{"formula": "ScZrAs2", "sg": "R-3m", "xc": "DFT (r2SCAN)", "ω_p [eV]": 4.82, "r.m.s. Fermi speed [×10⁵ m/s]": 6.40, "bulk resistivity × electron mean free path [×10⁻¹⁶ Ω m²]": 14.4, "min. plasma freq. [eV]": 4.56, "maximum Drude plasma frequency [eV]": 4.94, "ρ × λ (best axis) [×10⁻¹⁶ Ω m²]": 13.8}
{"formula": "ScZr2Cu2", "sg": "P4/mbm", "xc": "DFT (r2SCAN)", "ω_p [eV]": 2.31, "r.m.s. Fermi speed [×10⁵ m/s]": 1.93, "bulk resistivity × electron mean free path [×10⁻¹⁶ Ω m²]": 19.6, "min. plasma freq. [eV]": 2.11, "maximum Drude plasma frequency [eV]": 2.66, "ρ × λ (best axis) [×10⁻¹⁶ Ω m²]": 14.5}
{"formula": "TaNiIr", "sg": "P63/mmc", "xc": "DFT (r2SCAN)", "ω_p [eV]": 2.97, "r.m.s. Fermi speed [×10⁵ m/s]": 4.78, "bulk resistivity × electron mean free path [×10⁻¹⁶ Ω m²]": 28.1, "min. plasma freq. [eV]": 2.54, "maximum Drude plasma frequency [eV]": 3.68, "ρ × λ (best axis) [×10⁻¹⁶ Ω m²]": 18.1}
{"formula": "SrCuSi3", "sg": "I4mm", "xc": "DFT (r2SCAN)", "ω_p [eV]": 5.34, "r.m.s. Fermi speed [×10⁵ m/s]": 10.3, "bulk resistivity × electron mean free path [×10⁻¹⁶ Ω m²]": 19.6, "min. plasma freq. [eV]": 2.27, "maximum Drude plasma frequency [eV]": 6.34, "ρ × λ (best axis) [×10⁻¹⁶ Ω m²]": 14.4}
{"formula": "V2NiIr9", "sg": "P4/mmm", "xc": "DFT (r2SCAN)", "ω_p [eV]": 3.94, "r.m.s. Fermi speed [×10⁵ m/s]": 2.96, "bulk resistivity × electron mean free path [×10⁻¹⁶ Ω m²]": 11.3, "min. plasma freq. [eV]": 3.31, "maximum Drude plasma frequency [eV]": 4.23, "ρ × λ (best axis) [×10⁻¹⁶ Ω m²]": 9.77}
{"formula": "MoMn3Pd12", "sg": "P4/mmm", "xc": "DFT (r2SCAN)", "ω_p [eV]": 3.09, "r.m.s. Fermi speed [×10⁵ m/s]": 2.95, "bulk resistivity × electron mean free path [×10⁻¹⁶ Ω m²]": 17.9, "min. plasma freq. [eV]": 2.30, "maximum Drude plasma frequency [eV]": 3.41, "ρ × λ (best axis) [×10⁻¹⁶ Ω m²]": 15.1}
{"formula": "BaCuN", "sg": "C2/c", "xc": "DFT (r2SCAN)", "ω_p [eV]": 0.31, "r.m.s. Fermi speed [×10⁵ m/s]": 1.91, "min. plasma freq. [eV]": 0.22, "maximum Drude plasma frequency [eV]": 0.36, "ρ × λ (best axis) [×10⁻¹⁶ Ω m²]": 830}
{"formula": "Ca3Mg7Pd4", "sg": "C2/m", "xc": "DFT (r2SCAN)", "ω_p [eV]": 4.34, "r.m.s. Fermi speed [×10⁵ m/s]": 6.13, "bulk resistivity × electron mean free path [×10⁻¹⁶ Ω m²]": 17.4, "min. plasma freq. [eV]": 3.92, "maximum Drude plasma frequency [eV]": 4.84, "ρ × λ (best axis) [×10⁻¹⁶ Ω m²]": 14.3}
{"formula": "Ba2SnBi4", "sg": "I4/mmm", "xc": "r2SCAN+rVV10", "ω_p [eV]": 5.38, "r.m.s. Fermi speed [×10⁵ m/s]": 8.93, "bulk resistivity × electron mean free path [×10⁻¹⁶ Ω m²]": 16.1, "min. plasma freq. [eV]": 3.38, "maximum Drude plasma frequency [eV]": 6.15, "ρ × λ (best axis) [×10⁻¹⁶ Ω m²]": 12.8}
{"formula": "TbNiAl", "sg": "P-62m", "xc": "DFT (r2SCAN)", "ω_p [eV]": 3.55, "r.m.s. Fermi speed [×10⁵ m/s]": 3.49, "bulk resistivity × electron mean free path [×10⁻¹⁶ Ω m²]": 14.4, "min. plasma freq. [eV]": 2.82, "maximum Drude plasma frequency [eV]": 4.69, "ρ × λ (best axis) [×10⁻¹⁶ Ω m²]": 8.65}
{"formula": "Ca3RhC4", "sg": "C2/m", "xc": "DFT (r2SCAN)", "ω_p [eV]": 2.53, "r.m.s. Fermi speed [×10⁵ m/s]": 3.80, "bulk resistivity × electron mean free path [×10⁻¹⁶ Ω m²]": 30.5, "min. plasma freq. [eV]": 1.54, "maximum Drude plasma frequency [eV]": 2.99, "ρ × λ (best axis) [×10⁻¹⁶ Ω m²]": 22.2}
{"formula": "ErPt2", "sg": "Fd-3m", "xc": "DFT (r2SCAN)", "ω_p [eV]": 3.96, "r.m.s. Fermi speed [×10⁵ m/s]": 4.69, "bulk resistivity × electron mean free path [×10⁻¹⁶ Ω m²]": 15.7}
{"formula": "CaCuAl", "sg": "P-62m", "xc": "DFT (r2SCAN)", "ω_p [eV]": 5.04, "r.m.s. Fermi speed [×10⁵ m/s]": 6.43, "bulk resistivity × electron mean free path [×10⁻¹⁶ Ω m²]": 13.8, "min. plasma freq. [eV]": 4.80, "maximum Drude plasma frequency [eV]": 5.15, "ρ × λ (best axis) [×10⁻¹⁶ Ω m²]": 13.4}
{"formula": "CaYRu2Si4", "sg": "Pm", "xc": "DFT (r2SCAN)", "ω_p [eV]": 3.34, "r.m.s. Fermi speed [×10⁵ m/s]": 4.72, "bulk resistivity × electron mean free path [×10⁻¹⁶ Ω m²]": 24.0, "min. plasma freq. [eV]": 1.99, "maximum Drude plasma frequency [eV]": 4.04, "ρ × λ (best axis) [×10⁻¹⁶ Ω m²]": 16.0}
{"formula": "Sr2Ge2Bi", "sg": "Cmmm", "xc": "r2SCAN+rVV10", "ω_p [eV]": 3.53, "r.m.s. Fermi speed [×10⁵ m/s]": 5.82, "bulk resistivity × electron mean free path [×10⁻¹⁶ Ω m²]": 26.4, "min. plasma freq. [eV]": 3.38, "maximum Drude plasma frequency [eV]": 3.74, "ρ × λ (best axis) [×10⁻¹⁶ Ω m²]": 23.5}
{"formula": "MgZr6Bi", "sg": "Amm2", "xc": "DFT (r2SCAN)", "ω_p [eV]": 2.20, "r.m.s. Fermi speed [×10⁵ m/s]": 2.18, "bulk resistivity × electron mean free path [×10⁻¹⁶ Ω m²]": 25.1, "min. plasma freq. [eV]": 1.71, "maximum Drude plasma frequency [eV]": 2.77, "ρ × λ (best axis) [×10⁻¹⁶ Ω m²]": 16.8}